[r²SCAN] monoclinic Ga2Ni3Ca2 in No. 12: unsigned quadrupole coupling constant (QCC) of Ga = 31.3 MHz, highest zero-field quadrupole resonance frequency of the Ga nuclei = 16.7 MHz